Simulation summary

ordered Hg0.75Zn0.25S0.75Se0.25 (Pm, monoclinic) by r²SCAN => formation energy from the elements -0.4 eV/atom
Ga2InBP4 (R3m, rhombohedral) by HSE06 => formation energy from the elements -0.2 eV/atom